## bare (0001) β-Si3N4, Si atom (in C2H8NSi; bonded to 2 H and N, and to N of the surface) of reacted SiH3(NMe2) (split into C2H8NSi (on N and Si) and H (on Si)), coverage 0.67 per nm²
r²SCAN ΔSCF on r²SCAN+rVV10 geometries results
remark: not checked against measurements; the surface is metastable, as it has a lower form; other products may be lower
core-level Si 2p3/2 binding-energy shift (relative to Si bonded to 3 H and N in gaseous SiH3(NMe2)): 0.73 eV
initial-state part of the Si 2p3/2 shift (relative to Si bonded to 3 H and N in gaseous SiH3(NMe2)): 2.15 eV
final-state (screening) part of the Si 2p3/2 shift (relative to Si bonded to 3 H and N in gaseous SiH3(NMe2)): -1.42 eV

## α-cristobalite SiO2(101) surface with 4.9 single silanol groups per nm², Si atom (in C6H18ClGaSbSi2; bonded to 3 C and Sb; one of 2 alike) of the adsorbed product of the step O-GaCl2* + Sb(SiMe3)3 → O-GaCl(Sb(SiMe3)2)* + SiMe3Cl (earlier: GaCl3 monomer binds at O-H and loses Cl as HCl), coverage 0.61 per nm²
HSE06 ΔSCF on r²SCAN+rVV10 geometries results
remark: not checked against measurements; the product may have lower forms; less sure, as electrons probably drifted into a level that the hole pulls down
core-level Si 2p3/2 binding-energy shift (relative to Si bonded to 3 C and Sb in gaseous Sb(SiMe3)3): 0.13 eV

## adsorbate-free Pt (111) facet, Si atom (in SiH; bonded to H, and to 3 Pt of the surface) of reacted SiH4 (split into SiH (on Pt) and 3 × H (on Pt)), coverage 0.94 per nm²
RPBE ΔSCF on r²SCAN+rVV10 geometries results
remark: not checked against measurements; other products may be lower
core-level Si 2p3/2 binding-energy shift (relative to Si bonded to 4 H in gaseous SiH4, after adding the adsorbate-free surface's work function): -1.87 eV

## adsorbate-free Pd (111) facet, Si atom (in H6NSi3; bonded to 2 H and N, and to 3 Pd of the surface; one of 3 alike) of reacted trisilylamine (split into H6NSi3 (on Pd) and 3 × H (on Pd)), coverage 0.95 per nm²
r²SCAN ΔSCF on r²SCAN+rVV10 geometries results
remark: not checked against measurements; other products may be lower
core-level Si 2p3/2 binding-energy shift (relative to Si bonded to 3 H and N in gaseous SiH3(NSi2H6), after adding the adsorbate-free surface's work function): -1.72 eV
initial-state part of the Si 2p3/2 shift (relative to Si bonded to 3 H and N in gaseous SiH3(NSi2H6), after adding the adsorbate-free surface's work function): 1.52 eV
final-state (screening) part of the Si 2p3/2 shift (relative to Si bonded to 3 H and N in gaseous SiH3(NSi2H6), after adding the adsorbate-free surface's work function): -3.24 eV

## gaseous trimethylsilane (SiHMe3), Si atom (bonded to H and 3 C), isolated molecule
all-electron r²SCAN ΔSCF on r²SCAN+rVV10 geometries results
core-level Si 2p3/2 binding-energy shift (relative to Si bonded to 4 H in gaseous SiH4): -1.18 eV

## bare (010) β-Ga2O3, Si atom (in F3Si; bonded to 3 F, and to O of the surface) of reacted SiF4 (split into F3Si (on Ga and O) and F (on Ga)), coverage 0.73 per nm²
r²SCAN ΔSCF on r²SCAN+rVV10 geometries results
remark: not checked against measurements; the surface is metastable, as it has a lower form; other products may be lower
core-level Si 2p3/2 binding-energy shift (relative to Si bonded to 4 F in gaseous SiF4): -1.59 eV
initial-state part of the Si 2p3/2 shift (relative to Si bonded to 4 F in gaseous SiF4): 0.08 eV
final-state (screening) part of the Si 2p3/2 shift (relative to Si bonded to 4 F in gaseous SiF4): -1.67 eV

## Ru(0001), with a quarter layer of O in hcp hollows (2×2), Si atom (bonded to 3 O and C) of intact adsorbed (3-aminopropyl)triethoxysilane, coverage 0.57 per nm²
r²SCAN ΔSCF on r²SCAN+rVV10 geometries results
remark: not checked against measurements
core-level Si 2p3/2 binding-energy shift (relative to Si bonded to 3 O and C in gaseous APTES, after adding the adsorbate-free surface's work function): 0.77 eV
initial-state part of the Si 2p3/2 shift (relative to Si bonded to 3 O and C in gaseous APTES, after adding the adsorbate-free surface's work function): 2.39 eV
final-state (screening) part of the Si 2p3/2 shift (relative to Si bonded to 3 O and C in gaseous APTES, after adding the adsorbate-free surface's work function): -1.62 eV

## pristine Cu2O (111) facet, Si atom (in Cl3Si; bonded to 3 Cl, and to O of the surface) of reacted SiCl4 (split into Cl3Si (on Cu and O) and Cl (on Cu)), coverage 0.81 per nm²
HSE06 ΔSCF on r²SCAN+rVV10 geometries results
remark: not checked against measurements; another termination may be more stable; the surface is metastable, as it has a lower form; includes a rearrangement of the slab; other products may be lower; less sure, as electrons probably drifted into a level that the hole pulls down
core-level Si 2p3/2 binding-energy shift (relative to Si bonded to 4 Cl in gaseous SiCl4): -1.41 eV

## bare Ir(111), Si atom (bonded to O and 3 C) of intact adsorbed SiMe3(OH), coverage 0.98 per nm²
r²SCAN ΔSCF on r²SCAN+rVV10 geometries results
remark: not checked against measurements
core-level Si 2p3/2 binding-energy shift (relative to Si bonded to O and 3 C in gaseous SiMe3(OH), after adding the adsorbate-free surface's work function): 0.01 eV
initial-state part of the Si 2p3/2 shift (relative to Si bonded to O and 3 C in gaseous SiMe3(OH), after adding the adsorbate-free surface's work function): 1.73 eV
final-state (screening) part of the Si 2p3/2 shift (relative to Si bonded to O and 3 C in gaseous SiMe3(OH), after adding the adsorbate-free surface's work function): -1.72 eV

## AlN(10-10) with one NH2 adsorbed at each top-layer Al site and one H at each top-layer N site, Si atom (bonded to 2 H and 2 Cl, and to 2 N of the surface) of intact adsorbed SiH2Cl2, coverage 1.08 per nm²
PBEsol ΔSCF on r²SCAN+rVV10 geometries results
remark: not checked against measurements; partly dissociated, with a bond stretched by over 18%
core-level Si 2p3/2 binding-energy shift (relative to Si bonded to 2 H and 2 Cl in gaseous SiH2Cl2): -3.72 eV

## hydroxylated monoclinic HfO2 (-111) facet with 2.3 terminal OH and 2.3 μ-OH groups per nm², Si atom (in H3OSi; bonded to 2 H and O, and to 2 O of the surface) of the adsorbed product of the step O-SiH2(NHtBu)* + H2O → O-SiH2(OH)* + tBuNH2 (earlier: SiH2(NHtBu)2 binds at O-H and loses NHtBu as tBuNH2), coverage 0.76 per nm²
HSE06 ΔSCF on r²SCAN+rVV10 geometries results
remark: not checked against measurements; the product may have lower forms
core-level Si 2p3/2 binding-energy shift (relative to Si bonded to 2 H and 2 N in gaseous SiH2(NHtBu)2): 0.48 eV

## pristine GaN (10-10) facet, Si atom (in Cl3Si; bonded to 3 Cl, and to N of the surface) of reacted SiCl4 (split into Cl3Si (on Ga and N) and Cl (on Ga)), coverage 1.01 per nm²
PBEsol ΔSCF on r²SCAN+rVV10 geometries results
remark: not checked against measurements; other products may be lower
core-level Si 2p3/2 binding-energy shift (relative to Si bonded to 4 Cl in gaseous SiCl4): -1.91 eV

## OH-terminated bixbyite In2O3(111) with a bridging OH density of 3.4 nm⁻², Si atom (in C4H13N2Si; bonded to H and 2 N, and to O of the surface) of the adsorbed product of the step O-H* + SiH(NMe2)3 → O-SiH(NMe2)2* + HNMe2, coverage 0.56 per nm²
HSE06 ΔSCF on r²SCAN+rVV10 geometries results
remark: not checked against measurements; the product may have lower forms
core-level Si 2p3/2 binding-energy shift (relative to Si bonded to H and 3 N in gaseous SiH(NMe2)3): -0.47 eV

## Si(100)-(2×1), with one F on each dimer atom, Si atom (in H8NSi3; bonded to 3 H and N; one of 2 alike) of reacted trisilylamine (split into FH8NSi3 (with F from the slab, with no bond to the surface) and H (on Si)), coverage 0.85 per nm²
r²SCAN ΔSCF on r²SCAN+rVV10 geometries results
remark: not checked against measurements; other products may be lower
core-level Si 2p3/2 binding-energy shift (relative to Si bonded to 3 H and N in gaseous SiH3(NSi2H6)): -0.31 eV
initial-state part of the Si 2p3/2 shift (relative to Si bonded to 3 H and N in gaseous SiH3(NSi2H6)): 0.84 eV
final-state (screening) part of the Si 2p3/2 shift (relative to Si bonded to 3 H and N in gaseous SiH3(NSi2H6)): -1.15 eV

## hydroxylated monoclinic ZrO2(-111), with 4.5 bridging OH per nm², Si atom (bonded to 3 O and C, and to O of the surface) of intact adsorbed Si(nPr)(OMe)3, coverage 0.75 per nm²
r²SCAN ΔSCF on r²SCAN+rVV10 geometries results
remark: not checked against measurements; a bond of the surface opens
core-level Si 2p3/2 binding-energy shift (relative to Si bonded to 3 O and C in gaseous Si(nPr)(OMe)3): 0.13 eV
initial-state part of the Si 2p3/2 shift (relative to Si bonded to 3 O and C in gaseous Si(nPr)(OMe)3): 1.59 eV
final-state (screening) part of the Si 2p3/2 shift (relative to Si bonded to 3 O and C in gaseous Si(nPr)(OMe)3): -1.46 eV

## amorphous InGaZnO4 surface with OH at an areal density of 6.9 nm⁻², Si atom (bonded to 2 H and 2 N, and to O of the surface) of intact adsorbed SiH2(NHtBu)2, coverage 0.43 per nm²
HSE06 ΔSCF on r²SCAN+rVV10 geometries results
remark: not checked against measurements; one small patch, and a learned potential made the glass; the surface is metastable, as it has a lower form; a bond of the surface opens
core-level Si 2p3/2 binding-energy shift (relative to Si bonded to 2 H and 2 N in gaseous SiH2(NHtBu)2): -0.76 eV